crystal	space group	functional	result
Pd2PtZn5	I4/mmm	r²SCAN	E_f -0.48 eV per atom
AgFr5O2Te	P4/mmm	r2SCAN+rVV10	E_f -1.07 eV per atom
AmCsS2	R-3m	r2SCAN+rVV10	bulk modulus K 42 GPa
ferric vanadate	P-1	r2SCAN+U+rVV10 shifted to the HSE06 gap	direct absorption onset at α = 1 μm⁻¹ 3.54 eV; calculated E_onset − Eg 0.08 eV; direct absorption onset at α = 10 μm⁻¹ 3.72 eV; direct absorption coefficient at 589 nm 0.00 per μm; η_max of an ideal 0.5 μm thick solar cell (direct transitions only) 1.1 %
Pd3Pt12Ru	P4/mmm	r²SCAN	electric field gradient Vzz at Ru 2.02 ×10²¹ V/m²; EFG asymmetry parameter η at the Ru site 0.00; Ru quadrupolar coupling magnitude 22.4 MHz; frequency of the uppermost Ru NQR line 6.73 MHz
K2Y4Cu4S9	C2/m	r²SCAN	E(VB) − E(VB−1) 0.00 eV
CsMnSe2	Immm	r2SCAN+rVV10	density of states effective mass for electrons 3.7 m₀; CB effective density of states at room temperature 1.8e+20 cm⁻³; separation between the lowest conduction band and the next one of the same spin 0.40 eV; valence-band hole effective mass 7.3 m₀; m*_DOS,h 11 m₀; effective valence band density of states (300 K) 9.2e+20 cm⁻³
CuAg2	P4/nmm	r²SCAN	worst-axis resistivity scaling figure of merit ρ0 × λ 9.25 ×10⁻¹⁶ Ω m²
AgBr6PuRb2	P21/c	r2SCAN+U	n(Rb 4p) per atom summed over filled states 6.0; mean energy of the filled rubidium 4p states measured from the valence band edge -10.07 eV; n(Ag 4d) per atom summed over filled states 9.9; mean energy of the filled silver 4d states measured from the valence band edge -2.18 eV; n(Pu 6d) per atom summed over filled states 1.9; n(Pu 5f) per atom summed over filled states 5.3
NbOSc3	Pm-3m	r²SCAN	magnetization M 0.21 μB/atom
Na2NbSe3	P-1	r²SCAN	average QTAIM atomic volume of Na 9.3 Å^3; average QTAIM atomic volume of Nb 14.4 Å^3; average QTAIM atomic volume of Se 34.3 Å^3
LaScPt2Cu	I-4m2	r²SCAN	unscreened free-electron (Drude) plasma energy 3.82 eV; lowest of the three principal unscreened plasma energies 3.73 eV; energy of the lowest-lying plasmon 11.40 eV; solar absorptance αs (opaque) 45 %; daylight transmittance of a 10 nm film 34 %; width of the hyperbolic region 0.00 eV
Y6Ru5In	Cmmm	r²SCAN	Fermi-level density of states 0.38 per eV per atom
LiSeBr4	P-1	HSE	calculated bandgap 0.88 eV
AlKO12P4	C2/m	r²SCAN	density of states effective mass for electrons 0.56 m₀; CB effective density of states at room temperature 1e+19 cm⁻³; energy distance from the lowest conduction band to the next 1.41 eV; valence-band hole effective mass 11 m₀; m*_DOS,h 7.5 m₀; effective valence band density of states (300 K) 5.2e+20 cm⁻³
Ru5Ta4V	P4/mmm	r²SCAN	calculated bandgap 0.00 eV
AgAuGa2Sc4	R-3m	r²SCAN	absorption cross section per particle volume (C_abs/V) for a small sphere immersed in water, 400 to 700 nm 17 μm²/μm³; absorption cross section per particle volume (C_abs/V) for a small sphere immersed in water, 700 to 1350 nm 8.0 μm²/μm³
AlIr2Li2Mg3	P-4m2	r²SCAN	perceptual lightness L* 83; CIELAB a* 2; CIELAB b* 3; C*ab 4
ErRbS3Zn	Cmcm	r2SCAN+rVV10	mean energy of the filled sulfur 3p states measured from the valence band edge -1.78 eV
Au12Ca2Cu5	R-3m	r²SCAN	average QTAIM atomic volume of Ca 14.2 Å^3; average QTAIM atomic volume of Cu 12.2 Å^3; average QTAIM atomic volume of Au 20.8 Å^3
Al9MgPd3	C2/m	r²SCAN	average QTAIM atomic volume of Mg 6.9 Å^3; average QTAIM atomic volume of Pd 27.4 Å^3; average QTAIM atomic volume of Al 13.3 Å^3
CoFe4	R-3m	r²SCAN	net magnetization 2.50 T; spin polarization P at the Fermi energy -26 %
NV3Zn2	P4132	r²SCAN	calculated bandgap 0.00 eV
As2AuCuRb4	C2/m	r2SCAN+SOC	valence-band spin splitting 0.00 meV; spin-splitting parameter α of the valence band 0.00 eV Å; conduction-band spin splitting Δc 0.00 meV; spin-splitting coefficient αCB 0.00 eV Å
GaMg2Zn6	P-3m1	r²SCAN	perceptual lightness L* 92; CIELAB a* -1; CIELAB b* -1; C*ab 1
K3HgO	P21/m	r2SCAN+rVV10	V/N 28.1 Å³/atom
Co4MgTa	F-43m	r²SCAN	net magnetization 0.78 T; spin polarization P at the Fermi energy -60 %
B4UV	Pbam	r²SCAN	mean Bader charge on uranium atoms 1.62 e; mean Bader charge on vanadium atoms 1.09 e; mean Bader charge on boron atoms -0.68 e
Ba2CaMg9	R-3m	r²SCAN	ε2 at 3 eV excluding the intraband (Drude) term 6.4; ε2 at 5 eV excluding the intraband (Drude) term 1.5
Pd5ZnZr6	P-1	r²SCAN	Fermi-level density of states 0.76 per eV per atom
Pt4B	Ccce	r²SCAN	perceptual lightness L* 81; CIELAB a* -1; CIELAB b* 9; C*ab 9
CsNpNbO6	Imma	r2SCAN+U	E_f -2.88 eV per atom